Calculated properties

We ran PET-MAD-S 1.6 (machine-learned potential) on AsAuK2 [Cmcm, #63] (+1% biaxial strain in the (001) plane) and found that its E_strain is 0.807 meV per atom and its average in-plane normal stress (+ tensile, − compressive) is 0.430 GPa.